DFT results

## CaHBr [Cmcm, #63]
r2SCAN+rVV10 results
in-plane me*: 0.59 m₀
me* (DOS): 2.0 m₀
effective density of states in the conduction band at 300 K: 7e+19 cm^-3
E_CB2 − E_CB1: 0.41 eV
mh: 5.0 m₀
in-plane hole effective mass m*h,∥: 3.8 m₀

## TiBiAsO5 [P-1, #2]
r2SCAN+rVV10 results
in-plane me*: 1.4 m₀
me* (DOS): 2.5 m₀
effective density of states in the conduction band at 300 K: 9.9e+19 cm^-3
E_CB2 − E_CB1: 0.13 eV
mh: 2.0 m₀
in-plane hole effective mass m*h,∥: 3.4 m₀